First-principles data

AgFeI4 (silver iron iodide) (space group #82), Se on the I site (SeI), 25% Se substitution by PBEsol (remark: not the ground state) → net spin moment of the cell 3.97 μB, largest spin moment on one atom 3.084 μB
wolframite-type MgWO4 (space group P2/c), Se substituting for W, 1 in 8 by r²SCAN+rVV10 (remark: doubtful: it includes the strain energy of another functional's geometry) → substitution energy 7.59 eV